Crystal	Space group	Case	Theory	Remark	Result
ordered In$_{0.5}$Ga$_{0.5}$Sb	C222, #21	-	r2SCAN meta-GGA	-	DOS within ~0.4 eV of E$_F$ 0.399 states/eV per atom
Al$_3$In$_5$P$_7$As	R3m, #160	neutral missing indium atom (site 2 of 5), 64-atom cell	DFT (PBEsol)	doubtful	theoretical largest gap near E$_F$ 0.602 eV
Au	Im-3m	Zr substituting for Au, 1 in 32	r2SCAN+D3(BJ)-ATM	doubtful	substitution energy -1.80 eV
PdRh$_2$Ru	R$\bar{3}$m, #166	(11$\bar{2}$0)-oriented surface, 5.4 Å film	HSE06 hybrid DFT	-	work function φ 4.83 eV
Pd$_2$Nb$_5$	I4/mmm, #139	neutral antisite palladium on the niobium sublattice (next to 9 Nb and 5 Pd), 35-atom cell	r2SCAN+SOC	-	DOS within ~0.4 eV of E$_F$ 0.899 states/eV per atom
Zr4Co	Ibam	(110) surface, 10.9 Å film	HSE12s	-	DOS within ~0.2 eV of E$_F$ 0.786 states/eV per atom
ordered Cd$_{0.5}$Zn$_{0.5}$O	Pna2$_1$, #33	-	B3LYP	-	theoretical largest gap near E$_F$ 1.913 eV; theoretical energy gap between occupied and unoccupied states 1.913 eV
CaSr$_8$	I4/mmm, #139	(001)-oriented surface, 8.8 Å film	DFT (PBEsol)	-	work function φ 2.55 eV